- magnesium indium gallium oxide (MgInGaO4) (Imma), Ge-on-In substitution (GeIn), 1/4 substitution: DFT-r2SCAN substitutional energy 1.5 eV
- palladium silver gallium fluoride (PdAg2GaF6) (P-1): SevenNet-l3i5 (machine-learned potential) (remark: without LO-TO splitting) highest phonon wavenumber at q = 0 (without LO–TO splitting) 479 cm⁻¹
- calcium manganese fluoride (CaMnF6) (C2/m), (010) surface, thickness t = 11.4 Å: DFT-HSE06 computed VBM–CBM gap 4.2 eV
- strontium silver telluride (SrAg2Te2) (P-3m1), neutral Ag monovacancy (VAg), 45-atom simulation cell, with respect to the elemental phases: DFT-r2SCAN E_f 0.6 eV
- Rh2AgGa2 (P4/mbm), (100) surface, 10.6 Å film: r2SCAN+D3(BJ)-ATM surface energy σ 2.0 J/m2
- Cr5Ir (P4/mmm), Ni substituting for Ir, 1 in 4: r2SCAN+rVV10 (remark: doubtful) mean density of states in a window of roughly ±0.4 eV centred on E_F 0.545 states/eV per atom, spin polarization near the Fermi level 70.55 %, total spin moment per cell 13.14 μB, maximum local spin moment 2.681 μB
- hafnium zirconium molybdenum carbide (HfZr2MoC4) (P-1): TM mean density of states in a window of roughly ±0.4 eV centred on E_F 0.332 states/eV per atom
- calcium manganese nitride (Ca2MnN3) (P-1): PET-OMat-S (machine-learned potential) ΔH_f -0.9 eV atom⁻¹